Calculated properties

Formula	Case	Method	Substitution energy [eV]
A15 Nb3Bi	Ag_Bi center, 1-in-8 replacement	DFT-PBEsol	1.6